Relaxed structures from a DFT study of the reaction SiHCl3(g) → SiHCl2* + Cl* (dissociative adsorption) at the two atoms of one dimer (bare Si and bare Si) on otherwise H-covered 3C-SiC(001)-2×1

They can include metastable forms and reference structures, such as a clean host or a free molecule. Learned potentials proposed many of the starting structures, and made any amorphous part.

A slab (C48Cl3H31Si65), relaxed in r2SCAN+rVV10 with the first 48 atoms held:
147
Lattice="12.311 0 0 0 12.311 0 0 0 25" pbc="T T F"
H 1.539 1.739 6
H 4.617 1.739 6
H 7.694 1.739 6
H 10.772 1.739 6
H 1.539 4.416 6
H 4.617 4.416 6
H 7.694 4.416 6
H 10.772 4.416 6
H 1.539 7.895 6
H 4.617 7.895 6
H 7.694 7.895 6
H 10.772 7.895 6
H 1.539 10.572 6
H 4.617 10.572 6
H 7.694 10.572 6
H 10.772 10.572 6
Si 1.539 1.21 7.393
Si 4.617 1.21 7.393
Si 7.694 1.21 7.393
Si 10.772 1.21 7.393
Si 1.539 4.946 7.393
Si 4.617 4.946 7.393
Si 7.694 4.946 7.393
Si 10.772 4.946 7.393
Si 1.539 7.365 7.393
Si 4.617 7.365 7.393
Si 7.694 7.365 7.393
Si 10.772 7.365 7.393
Si 1.539 11.101 7.393
Si 4.617 11.101 7.393
Si 7.694 11.101 7.393
Si 10.772 11.101 7.393
C 0 1.539 8.399
C 3.078 1.539 8.399
C 6.156 1.539 8.399
C 9.233 1.539 8.399
C 0 4.617 8.399
C 3.078 4.617 8.399
C 6.156 4.617 8.399
C 9.233 4.617 8.399
C 0 7.694 8.399
C 3.078 7.694 8.399
C 6.156 7.694 8.399
C 9.233 7.694 8.399
C 0 10.772 8.399
C 3.078 10.772 8.399
C 6.156 10.772 8.399
C 9.233 10.772 8.399
Si 3.09 0 9.527
Si 6.142 0 9.526
Si 9.245 0 9.526
Si 12.299 0 9.527
Si 3.091 3.078 9.457
Si 6.143 3.079 9.458
Si 9.246 3.077 9.455
Si 12.302 3.078 9.456
Si 3.091 6.155 9.529
Si 6.136 6.155 9.527
Si 9.241 6.155 9.526
Si 12.3 6.155 9.525
Si 3.091 9.233 9.457
Si 6.143 9.233 9.458
Si 9.246 9.234 9.454
Si 12.302 9.234 9.456
C 1.541 3.078 10.535
C 7.702 3.077 10.534
C 1.54 9.233 10.535
C 7.701 9.235 10.531
C 1.539 0 10.576
C 4.615 0 10.627
C 7.694 0 10.572
C 10.772 0 10.627
C 4.616 3.079 10.589
C 10.772 3.077 10.584
C 1.538 6.155 10.575
C 4.613 6.155 10.632
C 7.689 6.155 10.574
C 10.77 6.155 10.626
C 4.615 9.232 10.589
C 10.772 9.234 10.584
Si 1.54 1.552 11.624
Si 7.692 1.551 11.621
Si 1.543 4.604 11.624
Si 7.65 4.605 11.625
Si 1.541 7.706 11.625
Si 7.649 7.708 11.621
Si 1.54 10.759 11.624
Si 7.692 10.761 11.62
Si 4.617 1.551 11.718
Si 10.772 1.551 11.717
Si 4.619 4.606 11.73
Si 10.781 4.603 11.709
Si 4.618 7.705 11.73
Si 10.779 7.708 11.707
Si 4.616 10.76 11.717
Si 10.772 10.76 11.717
C 0.019 1.545 12.76
C 3.058 1.546 12.761
C 6.176 1.542 12.758
C 9.211 1.545 12.755
C 0.02 4.606 12.751
C 3.053 4.614 12.77
C 6.173 4.603 12.762
C 9.23 4.606 12.773
C 0.017 7.703 12.753
C 3.052 7.696 12.77
C 6.172 7.707 12.761
C 9.225 7.709 12.763
C 0.019 10.765 12.76
C 3.058 10.765 12.761
C 6.176 10.769 12.756
C 9.212 10.765 12.757
Si 8.648 6.16 13.56
Si 0.348 0 13.789
Si 2.73 0 13.79
Si 6.502 0 13.786
Si 8.883 0 13.787
Si 0.348 3.078 13.803
Si 2.729 3.078 13.809
Si 6.485 3.08 13.805
Si 8.869 3.064 13.811
Si 0.327 6.154 13.777
Si 2.724 6.155 13.811
Si 0.347 9.233 13.804
Si 2.728 9.232 13.809
Si 6.483 9.231 13.802
Si 8.866 9.244 13.806
Si 6.314 6.154 13.998
H 11.85 6.147 15.042
H 3.437 0 15.096
H 9.597 0.001 15.09
H 11.949 -0.001 15.095
H 3.439 3.074 15.113
H 5.785 3.075 15.114
H 9.618 3.05 15.09
H 11.938 3.087 15.103
H 3.393 6.155 15.134
H 3.437 9.238 15.114
H 5.778 9.243 15.108
H 9.615 9.234 15.089
H 11.936 9.225 15.103
H 5.795 12.31 15.093
H 9.468 6.39 15.463
Si 9.158 6.405 16.937
Cl 7.847 7.885 17.323
Cl 8.381 4.609 17.424
Cl 10.904 6.728 17.902

A slab (C48Cl3H31Si65), relaxed in r2SCAN+rVV10 with the first 48 atoms held:
147
Lattice="12.311 0 0 0 12.311 0 0 0 25" pbc="T T F"
H 1.539 1.739 6
H 4.617 1.739 6
H 7.694 1.739 6
H 10.772 1.739 6
H 1.539 4.416 6
H 4.617 4.416 6
H 7.694 4.416 6
H 10.772 4.416 6
H 1.539 7.895 6
H 4.617 7.895 6
H 7.694 7.895 6
H 10.772 7.895 6
H 1.539 10.572 6
H 4.617 10.572 6
H 7.694 10.572 6
H 10.772 10.572 6
Si 1.539 1.21 7.393
Si 4.617 1.21 7.393
Si 7.694 1.21 7.393
Si 10.772 1.21 7.393
Si 1.539 4.946 7.393
Si 4.617 4.946 7.393
Si 7.694 4.946 7.393
Si 10.772 4.946 7.393
Si 1.539 7.365 7.393
Si 4.617 7.365 7.393
Si 7.694 7.365 7.393
Si 10.772 7.365 7.393
Si 1.539 11.101 7.393
Si 4.617 11.101 7.393
Si 7.694 11.101 7.393
Si 10.772 11.101 7.393
C 0 1.539 8.399
C 3.078 1.539 8.399
C 6.156 1.539 8.399
C 9.233 1.539 8.399
C 0 4.617 8.399
C 3.078 4.617 8.399
C 6.156 4.617 8.399
C 9.233 4.617 8.399
C 0 7.694 8.399
C 3.078 7.694 8.399
C 6.156 7.694 8.399
C 9.233 7.694 8.399
C 0 10.772 8.399
C 3.078 10.772 8.399
C 6.156 10.772 8.399
C 9.233 10.772 8.399
Si 3.09 0 9.527
Si 6.142 0 9.526
Si 9.245 0 9.525
Si 12.299 0 9.527
Si 3.091 3.078 9.457
Si 6.143 3.079 9.458
Si 9.246 3.077 9.455
Si 12.302 3.078 9.456
Si 3.091 6.156 9.528
Si 6.136 6.155 9.527
Si 9.241 6.155 9.526
Si 12.3 6.155 9.525
Si 3.091 9.233 9.457
Si 6.143 9.232 9.458
Si 9.246 9.234 9.455
Si 12.302 9.233 9.456
C 1.54 3.078 10.535
C 7.702 3.077 10.533
C 1.54 9.233 10.535
C 7.702 9.234 10.532
C 1.539 0 10.576
C 4.615 0 10.627
C 7.694 0 10.572
C 10.772 0 10.627
C 4.615 3.079 10.589
C 10.772 3.077 10.584
C 1.538 6.155 10.575
C 4.613 6.155 10.632
C 7.689 6.155 10.575
C 10.769 6.155 10.626
C 4.615 9.232 10.589
C 10.772 9.234 10.584
Si 1.54 1.552 11.624
Si 7.692 1.551 11.621
Si 1.542 4.604 11.624
Si 7.65 4.604 11.624
Si 1.542 7.707 11.624
Si 7.649 7.707 11.623
Si 1.54 10.759 11.624
Si 7.692 10.761 11.621
Si 4.617 1.551 11.717
Si 10.772 1.551 11.717
Si 4.618 4.606 11.729
Si 10.78 4.603 11.708
Si 4.618 7.705 11.729
Si 10.78 7.708 11.708
Si 4.617 10.76 11.717
Si 10.772 10.76 11.717
C 0.019 1.545 12.76
C 3.058 1.546 12.761
C 6.176 1.542 12.757
C 9.211 1.545 12.755
C 0.018 4.607 12.752
C 3.052 4.615 12.77
C 6.173 4.603 12.761
C 9.228 4.604 12.77
C 0.018 7.704 12.752
C 3.052 7.696 12.77
C 6.172 7.708 12.761
C 9.227 7.708 12.768
C 0.019 10.766 12.76
C 3.058 10.765 12.761
C 6.176 10.769 12.757
C 9.212 10.766 12.755
Si 8.647 6.156 13.561
Si 0.348 0 13.79
Si 2.73 0 13.79
Si 6.502 0 13.786
Si 8.883 0 13.786
Si 0.348 3.078 13.803
Si 2.729 3.078 13.809
Si 6.484 3.08 13.804
Si 8.868 3.064 13.809
Si 0.327 6.155 13.777
Si 2.723 6.155 13.811
Si 0.348 9.233 13.803
Si 2.729 9.233 13.809
Si 6.484 9.231 13.803
Si 8.868 9.246 13.808
Si 6.314 6.155 13.996
H 11.85 6.154 15.043
H 3.437 0 15.096
H 5.796 0 15.093
H 9.597 0 15.09
H 11.95 0 15.095
H 3.44 3.074 15.113
H 5.783 3.072 15.112
H 9.62 3.06 15.088
H 11.938 3.087 15.103
H 3.391 6.156 15.134
H 3.439 9.237 15.113
H 5.782 9.24 15.111
H 9.619 9.247 15.088
H 11.938 9.225 15.104
H 9.449 6.197 15.454
Si 9.098 6.202 16.923
Cl 8.077 4.516 17.342
Cl 7.99 7.836 17.322
Cl 10.849 6.255 17.931

A slab (C48Cl3H31Si65), relaxed in r2SCAN+rVV10 with the first 48 atoms held:
147
Lattice="12.311 0 0 0 12.311 0 0 0 25" pbc="T T F"
H 1.539 1.739 6
H 4.617 1.739 6
H 7.694 1.739 6
H 10.772 1.739 6
H 1.539 4.416 6
H 4.617 4.416 6
H 7.694 4.416 6
H 10.772 4.416 6
H 1.539 7.895 6
H 4.617 7.895 6
H 7.694 7.895 6
H 10.772 7.895 6
H 1.539 10.572 6
H 4.617 10.572 6
H 7.694 10.572 6
H 10.772 10.572 6
Si 1.539 1.21 7.393
Si 4.617 1.21 7.393
Si 7.694 1.21 7.393
Si 10.772 1.21 7.393
Si 1.539 4.946 7.393
Si 4.617 4.946 7.393
Si 7.694 4.946 7.393
Si 10.772 4.946 7.393
Si 1.539 7.365 7.393
Si 4.617 7.365 7.393
Si 7.694 7.365 7.393
Si 10.772 7.365 7.393
Si 1.539 11.101 7.393
Si 4.617 11.101 7.393
Si 7.694 11.101 7.393
Si 10.772 11.101 7.393
C 0 1.539 8.399
C 3.078 1.539 8.399
C 6.156 1.539 8.399
C 9.233 1.539 8.399
C 0 4.617 8.399
C 3.078 4.617 8.399
C 6.156 4.617 8.399
C 9.233 4.617 8.399
C 0 7.694 8.399
C 3.078 7.694 8.399
C 6.156 7.694 8.399
C 9.233 7.694 8.399
C 0 10.772 8.399
C 3.078 10.772 8.399
C 6.156 10.772 8.399
C 9.233 10.772 8.399
Si 3.091 0 9.527
Si 6.144 0 9.526
Si 9.246 0 9.526
Si 12.3 0 9.526
Si 3.088 3.078 9.457
Si 6.143 3.077 9.455
Si 9.244 3.078 9.457
Si 12.298 3.077 9.456
Si 3.089 6.156 9.526
Si 6.147 6.156 9.527
Si 9.25 6.156 9.527
Si 12.298 6.156 9.527
Si 3.088 9.233 9.457
Si 6.143 9.233 9.456
Si 9.244 9.233 9.458
Si 12.298 9.234 9.456
C 1.538 3.078 10.534
C 7.687 3.077 10.533
C 1.537 9.234 10.534
C 7.687 9.233 10.534
C 1.54 0 10.576
C 4.619 0 10.63
C 7.695 0 10.573
C 10.774 0 10.626
C 4.617 3.078 10.587
C 10.774 3.076 10.584
C 1.539 6.156 10.575
C 4.62 6.156 10.63
C 7.697 6.156 10.577
C 10.775 6.156 10.628
C 4.617 9.233 10.588
C 10.773 9.235 10.585
Si 1.539 1.552 11.623
Si 7.697 1.551 11.62
Si 1.534 4.604 11.623
Si 7.732 4.605 11.626
Si 1.533 7.708 11.622
Si 7.732 7.706 11.628
Si 1.539 10.759 11.624
Si 7.697 10.759 11.621
Si 4.618 1.552 11.719
Si 10.773 1.551 11.714
Si 4.61 4.604 11.715
Si 10.769 4.603 11.72
Si 4.61 7.707 11.716
Si 10.768 7.708 11.721
Si 4.619 10.759 11.72
Si 10.773 10.76 11.714
C 0.02 1.546 12.76
C 3.059 1.546 12.761
C 6.179 1.546 12.76
C 9.215 1.541 12.755
C 0.02 4.611 12.763
C 3.056 4.608 12.756
C 6.164 4.604 12.777
C 9.219 4.602 12.751
C 0.019 7.701 12.763
C 3.055 7.704 12.754
C 6.163 7.706 12.78
C 9.219 7.709 12.752
C 0.02 10.765 12.761
C 3.059 10.766 12.761
C 6.179 10.764 12.761
C 9.215 10.77 12.754
Si 6.723 6.154 13.6
Si 0.348 0 13.789
Si 2.73 0 13.789
Si 6.509 0 13.789
Si 8.889 -0.001 13.785
Si 0.347 3.079 13.806
Si 2.729 3.078 13.804
Si 6.526 3.065 13.812
Si 8.91 3.082 13.793
Si 0.337 6.156 13.797
Si 2.719 6.157 13.77
Si 0.347 9.232 13.807
Si 2.728 9.233 13.804
Si 6.528 9.246 13.817
Si 8.911 9.23 13.798
Si 9.059 6.156 13.964
H 3.439 0 15.095
H 5.797 0.002 15.094
H 9.598 0 15.091
H 11.952 0.001 15.096
H 3.454 3.086 15.102
H 5.802 3.055 15.111
H 9.619 3.077 15.1
H 11.949 3.076 15.111
H 3.427 6.161 15.075
H 11.978 6.156 15.121
H 3.454 9.224 15.101
H 9.626 9.243 15.098
H 11.95 9.234 15.112
H 5.802 9.256 15.113
Cl 5.804 6.137 15.953
H 8.31 4.735 16.574
Si 7.487 5.775 17.183
Cl 8.415 7.525 17.537
Cl 6.639 5.107 18.903
